First-principles data

We ran LAK on B₂NP in R3m (+1.5% (0001) biaxial strain, out-of-plane dimension fixed) and found that its calculated minimum direct energy gap is 1.720 eV.
When ZnIn₃AsS₄ in P1 is calculated with HISS, the calculated minimum direct energy gap is 2.658 eV, the directionally averaged hole effective mass (harmonic mean) is 0.491 mₑ, the G_VRH is 21.45 GPa, the isotropic Young's modulus in the Voigt–Reuss–Hill (VRH) scheme is 53.10 GPa, the Poisson's ratio (Voigt–Reuss–Hill average) is 0.238 and the polycrystalline longitudinal elastic wave velocity vl is 3.753 km/s.
We ran HSE on Ga₃BP₄ in R3m (under an applied pressure of 10 GPa) and found that its calculated minimum direct energy gap is 1.757 eV.
We ran HSE on CdZn₂Te₃ in Cc (+1.5% (001) biaxial strain, out-of-plane dimension fixed) and found that its calculated minimum direct energy gap is 1.763 eV.